Simulation summary

CsLi5S3 (C2/m)
functional: PBE
enthalpy of formation: -1.3 eV per atom

IrLiK2F6 (#225)
functional: r²SCAN
enthalpy of formation: -2.6 eV per atom

LiCuC2N2 (#156)
functional: r²SCAN
enthalpy of formation: 0.0 eV per atom

GdYFe4 (R-3m)
functional: r²SCAN
enthalpy of formation: 0.0 eV per atom

ordered LiMg0.5Zn0.5As (#122)
functional: r²SCAN
enthalpy of formation: -0.7 eV per atom

AlPt2La (#166)
functional: PBE
enthalpy of formation: -1.1 eV per atom

ScYGe (#160)
functional: r²SCAN
enthalpy of formation: -0.5 eV per atom

MnLi3Sb2 (#137)
functional: r²SCAN
enthalpy of formation: -0.5 eV per atom